According to rev-vdW-DF2, a bilayer of WSSe (Se-W-S from the bottom) on MoSe2 midway between AbA BaB and AbA CbC stacking (sites lettered from the bottom, anions in capitals, strained to a common lattice) (remark: not checked against measurements; sensitive to the choice of valence shells) has an energy measured from that of the AbA BaB registry of 26.66 meV per unit cell and a perpendicular distance between facing atomic planes of neighbouring layers of 3.342 Å.
At the r2SCAN+rVV10 level, MoSSe on MoSe<sub>2</sub> (bilayer, AbA CbC, S-Mo-Se bottom to top) (stacking written from the bottom layer up, anion sites capitalized, lattice mismatch fully accommodated by strain) (remark: not checked against measurements) shows an energy measured from that of the AbA BaB registry of 14.89 meV per unit cell, a perpendicular distance between facing atomic planes of neighbouring layers of 3.217 Å, a Δφ (electrostatic potential in vacuum, above minus below) of 630.0 mV, an interlayer shear frequency ω<sub>S</sub> in the rigid-layer model of 14.3 1/cm, an interlayer breathing mode frequency in the rigid-layer approximation of 28.4 1/cm and a Δn<sub>e</sub> transferred from the lower to the upper layer of 3.21 ×10¹² cm⁻².
At the optB86b-vdW level, an antiparallel bilayer of WSe2 in AbA CbC stacking (site order: bottom to top, uppercase = anion) (remark: not checked against measurements; sensitive to the choice of valence shells) shows an energy measured from that of the AbA BaB registry of 25.08 meV per unit cell and a perpendicular distance between facing atomic planes of neighbouring layers of 3.306 Å.
According to r2SCAN+rVV10, a bilayer of WSSe (S-W-Se from the bottom) in AbA AcA stacking (site order: bottom to top, uppercase = anion) (remark: not checked against measurements) has an energy measured from that of the AbA BaB registry of 69.50 meV per unit cell, a perpendicular distance between facing atomic planes of neighbouring layers of 3.766 Å and a Δφ (electrostatic potential in vacuum, above minus below) of 1393.0 mV.
At the r2SCAN+rVV10 level, a bilayer of MoSSe (Se-Mo-S from the bottom) on MoSSe (S-Mo-Se from the bottom) with its upper layer shifted 7/12 of the cell's long diagonal from AbA AcA stacking (sites lettered from the bottom, anions in capitals, AbA BaB is at 1/3) (remark: not checked against measurements) shows an energy measured from that of the AbA BaB registry of 26.06 meV per unit cell and a perpendicular distance between facing atomic planes of neighbouring layers of 3.443 Å.
According to r2SCAN+rVV10, a bilayer of H-MoSTe (Te-Mo-S from the bottom) on WSe2 midway between AbA BaB and AbA CbC stacking (stacking written from the bottom layer up, anion sites capitalized, lattice mismatch fully accommodated by strain) (remark: not checked against measurements) has an energy measured from that of the AbA BaB registry of 28.04 meV per unit cell, a perpendicular distance between facing atomic planes of neighbouring layers of 3.622 Å and a Δφ (electrostatic potential in vacuum, above minus below) of -1451.2 mV.
At the r2SCAN+rVV10 level, a bilayer of WSSe (Se-W-S from the bottom) on WSe2 in AbA CbC stacking (sites lettered from the bottom, anions in capitals, strained to a common lattice) (remark: not checked against measurements) shows an energy measured from that of the AbA BaB registry of 24.51 meV per unit cell, a perpendicular distance between facing atomic planes of neighbouring layers of 3.408 Å, a Δφ (electrostatic potential in vacuum, above minus below) of -696.7 mV, an interlayer shear frequency ω<sub>S</sub> in the rigid-layer model of 9.4 1/cm, an interlayer breathing mode frequency in the rigid-layer approximation of 23.7 1/cm and a Δn<sub>e</sub> transferred from the lower to the upper layer of -0.25 ×10¹² cm⁻².
At the rev-vdW-DF2 level, an antiparallel bilayer of MoSe2 on WSe2 in AbA AcA stacking (sites lettered from the bottom, anions in capitals, strained to a common lattice) (remark: not checked against measurements; sensitive to the choice of valence shells) shows an energy measured from that of the AbA BaB registry of 75.60 meV per unit cell and a perpendicular distance between facing atomic planes of neighbouring layers of 3.756 Å.
At the DFT-LDA level, an antiparallel bilayer of H-WTe2 on H-MoTe2 in AbA AcA stacking (stacking written from the bottom layer up, anion sites capitalized, lattice mismatch fully accommodated by strain) (remark: not checked against measurements) shows an energy measured from that of the AbA BaB registry of 105.49 meV per unit cell, a perpendicular distance between facing atomic planes of neighbouring layers of 4.150 Å and a Δφ (electrostatic potential in vacuum, above minus below) of 19.0 mV.
At the r2SCAN+rVV10 level, a bilayer of H-MoSTe (S-Mo-Te from the bottom) on MoSe2 with its upper layer shifted 5/6 of the cell's long diagonal from AbA AcA stacking (sites lettered from the bottom, anions in capitals, strained to a common lattice, AbA BaB is at 1/3) (remark: not checked against measurements) shows an energy measured from that of the AbA BaB registry of 48.96 meV per unit cell, a perpendicular distance between facing atomic planes of neighbouring layers of 3.495 Å and a Δφ (electrostatic potential in vacuum, above minus below) of 1444.7 mV.